Calculated properties

* RbNpI2Br6 (space group P-1): HSE06 calculated minimum vertical gap between the valence and conduction bands 1.15 eV
* Cu$_{2}$SiTe$_{3}$ (space group Cc, no. 9): r²SCAN+rVV10 pressure derivative of the band gap 22.6 meV/GPa, calculated slope of E$_{g}$ versus the natural logarithm of volume -1.39 eV, calculated derivative of the smallest direct gap with respect to ln V -3.55 eV, bulk modulus of elasticity 61.7 GPa